Computed values

When randomly placed Ru atoms on Cu sites in CuAl2 in I4/mcm (11.9 per 100 lattice sites, or 36% of the Cu sites) is calculated with DFT (PBEsol), the typical distance from Ru to the nearest Ru is 3.74 Å, the typical distance from Ru to the nearest Cu is 2.53 Å, the typical distance from Ru to the nearest Al is 2.50 Å, the typical distance from Cu to the nearest Cu is 2.39 Å, the typical distance from Cu to the nearest Al is 2.52 Å and the typical distance from Al to the nearest Al is 2.79 Å.